First-principles data

Ag₃BiSe₃ (space group R3c) by r²SCAN+rVV10 => bulk modulus B 35 GPa
tetragonal PbTiO₃(102) surface (space group P4mm) by r2SCAN meta-GGA => surface energy σ 0.84 J m⁻²
Gd3YO6 (space group R-3), (12-32) surface by r2SCAN meta-GGA => surface energy σ 1.34 J m⁻²
GdH₂Cl (space group R-3m) by r²SCAN+rVV10 => E_form -1.41 eV/atom
Nb₄V₃ (space group Fmmm), spin polarization neglected by r2SCAN meta-GGA => mass density 7.77 g/cm³, cohesive energy Ec 5.65 eV/atom, DOS(EF) 1.278 per eV per atom
AlSbO4 (space group Cmmm), (010) surface by the study of adsorption in HSE06 (starting from r²SCAN's structures) (remark: at this coverage) => HSE06 adsorption energy of H 1.26 eV
RbNaCdO₂ (space group C2/c) by r²SCAN+rVV10 => theoretical bandgap energy 1.69 eV
Rb₄AuI₃ (space group Cmmm) by r²SCANh => theoretical minimum direct energy gap 4.07 eV, theoretical energy gap including spin-orbit interaction 4.01 eV, mass density 3.92 g/cm³, energy relative to the most stable decomposition products 21 meV per atom
La₅N₄F(011) surface (space group Immm) by r2SCAN meta-GGA => surface energy σ 0.67 J m⁻²
tetragonal BiOCl (space group P4/nmm) by r2SCAN meta-GGA => E_form -1.42 eV/atom [measured: formation enthalpy -87.7 kcal/mol (298 K)]
Mn₃FeAl₄ (space group P4/mmm) by r2SCAN meta-GGA => net magnetic moment μ 0.07 μB per atom
Ba₄Al₂Te₂S₅ (space group P4/mbm) by r2SCAN meta-GGA => net magnetic moment μ 0.00 μB per atom